Simulation summary

At the RPBE ΔSCF on r2SCAN+rVV10 geometries level, a surface Co atom (bonded to 6 Si, and to O and W of the adsorbate; 0.5 Å below the adsorbate-free surface's top heavy atom) beside reacted WOCl4 (split into Cl2OW (on Co and Si), Cl (on Si) and Cl (on Co and Si)) on CoSi2(111) (bare, Si-Co-Si termination) (adsorbed at a surface density of 0.91 × 10¹⁴ per cm²) (remark: its lab check passed, but had no case like this; other products may be lower) shows a Co 2p3/2 chemical shift referenced to the substrate's own Co 2p3/2 line of -0.22 eV.

According to r2SCAN ΔSCF on r2SCAN+rVV10 geometries, a surface Co atom (bonded to 9 Co, and to Se of the adsorbate; 0.1 Å above the adsorbate-free surface's top heavy atom; one of 3 alike) beside reacted H2Se (split into Se (on Co) and 2 × H (on Co)) on bare Co(0001) slab (adsorbed at a surface density of 1.19 × 10¹⁴ per cm²) (remark: its lab check passed, but had no case like this; other products may be lower; about the mean of a spin-split line) has a Co 2p3/2 chemical shift referenced to the substrate's own Co 2p3/2 line of -0.13 eV, an initial-state Co 2p3/2 chemical shift referenced to the substrate signal of -0.10 eV and a final-state (screening) contribution to the Co 2p3/2 binding energy shift from the substrate line of -0.03 eV.